DFT results

formula	case	theory	remark	initial-state chemical shift of the O 1s binding energy from its mean in the defect-free film [eV]	change in the atom's initial-state O 1s binding energy on introducing the defect [eV]
low-density amorphous InGaZnO$_{4}$ (5.24 g/cm³)	O atom (bonded to 1 In, 1 Ga and 1 Zn; 2.37 Å from the defect) at interstitial H (charge -1; as a hydroxyl; nearest metals Zn at 2.4 Å, Ga at 2.6 Å, In at 2.6 Å, In at 2.7 Å and Ga at 2.9 Å)	r²SCAN	not checked against measurements; a learned potential made the glass; metals trap two of the electrons, and in HSE06 such forms are almost never as stable as charge +1; without the cell's charged background, about 0.2 eV higher per unit of positive charge; with the core hole its sign may differ	-0.33	0.09